{"formula": "Zr3NbSe5Te3", "sg": "P3m1", "xc": "BEEF-vdW", "formation energy from the elements [eV/atom]": -0.93}
{"formula": "Al6VTa", "sg": "Amm2", "xc": "PET-OMAD-S (machine-learned potential)", "formation energy from the elements [eV/atom]": -0.29}
{"formula": "φ-AgIn2", "sg": "I4/mcm", "case": "+1.5% uniaxial strain along [110], other dimensions held", "xc": "HSEsol", "calculated band gap Eg [eV]": 0.00, "experiment": "unstrained AgIn2 (C16, I4/mcm): band gap = 0 eV (a metal, no gap)"}
{"formula": "CaCrF6", "sg": "R-3", "xc": "r2SCAN", "maximum site-projected spin moment [μB]": 1.724}
{"formula": "Cu2ZnO3", "sg": "Cmmm", "xc": "PBEsol+DMFT", "largest screened d-shell local moment in the paramagnetic phase [μB]": 0.762, "max. d-shell μ_inst [μB]": 0.911}
{"formula": "AgSb2PSe2", "sg": "I-4m2", "xc": "HSE06", "calculated band gap Eg [eV]": 0.00}
{"formula": "YSr2O3F", "sg": "P4/nmm", "xc": "SevenNet-0+D3(BJ) (machine-learned potential)", "remark": "without LO-TO splitting", "highest Γ-point phonon frequency [cm^-1]": 608}
{"formula": "Cr2Te2BrI", "sg": "Pmm2", "case": "no spin", "xc": "rev-vdW-DF2", "average volume per atom [Å^3/atom]": 25.7}
{"formula": "CrPt5", "sg": "P4/mmm", "xc": "MS1", "remark": "doubtful", "formation energy from the elements [eV/atom]": -0.13}
{"formula": "PbCs2F2Br4", "sg": "C2/m", "xc": "SevenNet-0+D3(BJ) (machine-learned potential)", "remark": "doubtful: it relaxed to a cell whose proportions differ from the given one's by over 8%", "formation energy from the elements [eV/atom]": -1.72}
{"formula": "AlIn3As2Sb2", "sg": "Amm2", "xc": "r2SCAN", "ρ_calc [g/cm^3]": 5.260, "average nearest-neighbor distance [Å]": 2.612, "lattice constant a [Å]": 8.820, "lattice constant b [Å]": 8.815, "c-axis length [Å]": 12.42, "mean distance between the arsenic site and the 4 closest atoms [Å]": 2.639}
{"formula": "SnInCuCo3", "sg": "P3m1", "xc": "vdW-DF-cx", "average volume per atom [Å^3/atom]": 13.7}
{"formula": "AlW6Ti", "sg": "P4/mmm", "xc": "PBEsol", "electronic density of states near the Fermi level (within about 0.2 eV) [states/eV per atom]": 0.777}
{"formula": "AuNCO", "sg": "Pm", "xc": "HSE06", "calculated minimum direct energy gap [eV]": 1.420, "median photon energy hν for optical transitions [eV]": 4.631}
{"formula": "PtTaS4", "sg": "P2/m", "case": "lattice parameters set to VPtS4 values", "xc": "vdW-DF-C09", "calculated band gap Eg [eV]": 0.00}
{"formula": "VGaSe4", "sg": "P-1", "xc": "LDA", "electronic density of states near the Fermi level (within about 0.4 eV) [states/eV per atom]": 0.481, "maximum site-projected spin moment [μB]": 0.001}
{"formula": "SnGe5Te6", "sg": "P2/m", "xc": "PET-OMat-S (machine-learned potential)", "shear modulus (VRH average) [GPa]": 26.95, "polycrystalline Young's modulus (Hill) [GPa]": 66.94, "ν (Hill average)": 0.242, "isotropic aggregate VP [km/s]": 3.586, "polycrystalline transverse sound velocity [km/s]": 2.093, "θD^el [K]": 227.4}
{"formula": "BiGa2Ir4Nb4Sb", "sg": "I-4", "case": "shear strain of +4.5% between the [110] and [001] directions", "xc": "HSE06", "remark": "doubtful", "conduction-band effective mass [m₀]": 0.28}
{"formula": "YKCs2Br6", "sg": "Fm-3m", "case": "+3.6% biaxial strain in (001), no Poisson relaxation", "xc": "r2SCAN-L", "remark": "doubtful: the result may have an error that comes from the set-up or the analysis", "conduction-band effective mass [m₀]": 0.97}
{"formula": "SrIn2S4", "sg": "I422", "xc": "PET-MAD-S 1.6 (machine-learned potential)", "formation energy from the elements [eV/atom]": -1.26}
{"formula": "MnH2", "sg": "I4/mmm", "xc": "r2SCAN", "remark": "not the ground state", "net magnetization [μB per atom]": 0.00}
{"formula": "Al4Ti5", "sg": "P63/mcm", "xc": "HSE06", "electronic density of states near the Fermi level (within about 0.4 eV) [states/eV per atom]": 0.472}
{"formula": "TaP", "sg": "I41md", "case": "ε_[110] = -0.8%, uniaxial", "xc": "LAK", "average volume per atom [Å^3/atom]": 16.0}
{"formula": "PtZnLa2O6", "sg": "R-3", "xc": "PBEsol", "polycrystalline transverse sound velocity [km/s]": 2.479, "θD^el [K]": 359.7}
{"formula": "TiSn3S7Te", "sg": "P3m1", "case": "-1.2% uniaxial strain along [11-20]", "xc": "MS0", "remark": "doubtful: the average over energy may be far from the value at the Fermi level itself, and can even change the other way", "electronic density of states near the Fermi level (within about 0.4 eV) [states/eV per atom]": 0.270}
{"formula": "tetragonal Pt2LaGe2", "xc": "PBEsol", "calculated band gap Eg [eV]": 0.00, "experiment": "Pt2LaGe2 (P21/c): band gap = 0 eV (a metal, no gap)"}
{"formula": "Co2PtAl3", "sg": "Cmmm", "xc": "HISS", "calculated band gap Eg [eV]": 0.00}
{"formula": "Sn3TaSSe7", "sg": "P3m1", "xc": "LDA", "average volume per atom [Å^3/atom]": 23.3}
{"formula": "ordered HfSe1.25S0.75", "sg": "Pm", "case": "ordering with Pm symmetry, 33% of pairs unlike", "xc": "PET-OMAD-S+D3(BJ) (machine-learned potential)", "formation energy from the elements [eV/atom]": -1.45}
{"formula": "Pb2Cd2SnS5", "sg": "I4mm", "case": "+1% biaxial strain in the (110) plane", "xc": "PET-OMAD-S (machine-learned potential)", "energy relative to the unstrained structure [meV/atom]": 1.799, "mean in-plane stress (negative in compression) [GPa]": 1.224}
{"formula": "Y6As2Sb3Bi", "sg": "C2/m", "xc": "PET-OMAD-S (machine-learned potential)", "remark": "without LO-TO splitting", "highest Γ-point phonon frequency [cm^-1]": 190}
{"formula": "InCdLa", "sg": "P63mc", "xc": "HSE06", "remark": "doubtful: it includes the strain energy of another functional's geometry", "formation energy from the elements [eV/atom]": -0.62}